First-principles data

Q: What does HSE06 hybrid DFT give for Tl2DyBiSe4 (space group P2/m) (remark: 4f levels left out)?
A: The calculated band gap is 0.89 eV.

Q: What does r2SCAN meta-GGA give for Ag2Au6Sb (space group C2/m)?
A: The calculated band gap is 0.00 eV.

Task: estimate the r2SCAN meta-GGA result for Sc8Sb3PTe4 (space group R-3m).
Answer: calculated band gap 0.00 eV

Q: What does HSE06 hybrid DFT give for C7H9NO2S (space group P1)?
A: The calculated band gap is 5.10 eV.

Q: What does r2SCAN meta-GGA give for Rb4PbMg3F12 (space group Im-3m)?
A: The calculated band gap is 6.20 eV.

Q: What does HSE06 hybrid DFT give for RbTl3(SeO4)2 (space group P-3m1)?
A: The calculated band gap is 4.51 eV.

Task: estimate the HSE06 hybrid DFT result for AgNO3 (space group Pbca).
Answer: calculated band gap 3.78 eV

Q: What does HSE06 hybrid DFT give for Cs4Na2ScGaF12 (space group R-3m)?
A: The calculated band gap is 8.91 eV.

Q: What does HSE06 hybrid DFT give for Cs2KInCl6 (space group Fm-3m)?
A: The calculated band gap is 5.18 eV.

Q: What does r2SCAN meta-GGA give for Y2HfNiCu2Al3 (space group Amm2)?
A: The calculated band gap is 0.00 eV.

Task: estimate the HSE06 hybrid DFT result for C3H7FeN2O2S (space group P-1).
Answer: calculated band gap 3.28 eV

Task: estimate the r2SCAN meta-GGA result for PrPdZn (space group P-62m) (remark: 4f levels left out).
Answer: calculated band gap 0.00 eV

Task: estimate the r2SCAN meta-GGA result for Zr2Co3Ge (space group P63/mmc).
Answer: calculated band gap 0.00 eV

Q: What does r2SCAN+rVV10 give for Zr2AsSe6 (space group C2/m)?
A: The calculated band gap is 0.00 eV.

Q: What does HSE06 hybrid DFT give for C32H24Br4N8O10Zn (space group P-1)?
A: The calculated band gap is 3.26 eV.

Q: What does r2SCAN meta-GGA give for Mg17AuAl11 (space group Cm)?
A: The calculated band gap is 0.00 eV.

As measured, PrSF (P4/nmm) has an optical gap of 2.6 eV (tetragonal, PbFCl type, diffuse reflectance).
Q: What does HSE06 hybrid DFT give for PrSF (space group P4/nmm) (remark: 4f levels left out)?
A: The calculated band gap is 2.17 eV.

Q: What does HSE06 hybrid DFT give for Cs3Bi5Cu2S10 (space group Pnnm)?
A: The calculated band gap is 1.45 eV.

Q: What does HSE06 hybrid DFT give for CsK2Au3Bi2 (space group R-3m)?
A: The calculated band gap is 1.20 eV.

Q: What does HSE06 hybrid DFT give for FeNi5Cu2 (space group I4/mmm)?
A: The calculated band gap is 0.00 eV.

Task: estimate the HSE06 hybrid DFT result for Tl2SeBr6 (space group I4/m).
Answer: calculated band gap 2.31 eV

Task: estimate the r2SCAN meta-GGA result for NaSn2(AsO4)3 (space group R-3c).
Answer: calculated band gap 2.92 eV

Task: estimate the HSE06 hybrid DFT result for MnWO4 (space group P2_1/c).
Answer: calculated band gap 0.84 eV

Q: What does HSE06 hybrid DFT give for RbAsBr4 (space group Cmcm)?
A: The calculated band gap is 1.05 eV.

Task: estimate the HSE06 hybrid DFT result for Cs3NdSb2O6 (space group P-3m1) (remark: 4f levels left out).
Answer: calculated band gap 3.94 eV

Q: What does HSE06 hybrid DFT give for SrCd2Br6 (space group C2/m)?
A: The calculated band gap is 3.91 eV.

Task: estimate the HSE06 hybrid DFT result for AgInO(SO4) (space group C2/c).
Answer: calculated band gap 3.42 eV

Q: What does HSE06 hybrid DFT give for Ag2Mn2TaS6 (space group C2/m)?
A: The calculated band gap is 0.00 eV.

Task: estimate the HSE06 hybrid DFT result for Sr4SnN4 (space group P-1).
Answer: calculated band gap 1.65 eV

Q: What does HSE06 hybrid DFT give for FeScF6 (space group Fm-3m)?
A: The calculated band gap is 5.71 eV.

Q: What does HSE06 hybrid DFT give for Ca5Cu2N4 (space group P4/ncc)?
A: The calculated band gap is 1.21 eV.

Q: What does HSE06 hybrid DFT give for Ca8Bi5P (space group I-4)?
A: The calculated band gap is 0.00 eV.